DFT (r2SCAN) predicts that an In atom (bonded to 5 O and 1 H; to 6 O without the defect; 1.89 Å from the defect) at an O vacancy with one H 4.1 Å away (charge -1; as H on metal; the missing O was bonded to 3 In and 1 Ga; the metals nearest to the vacant site are In at 1.6 Å, In at 1.7 Å, In at 2.5 Å, In at 3.3 Å and In at 3.4 Å) in amorphous oxide with a metal composition of In:Ga:Zn = 4:1:1 (remark: not checked against measurements; a learned potential made the glass; it may ionize in a larger cell; metals trap two of the electrons, and in HSE06 such forms are almost never as stable as charge +1; without the cell's charged background, about 0.2 eV higher per unit of positive charge; with the core hole its sign may differ) has an In 1s XPS binding energy shift (initial-state approximation) referenced to the mean of all In sites in the defect-free film of -0.15 eV and a defect-induced initial-state shift in the In 1s binding energy of the same atom of 0.07 eV.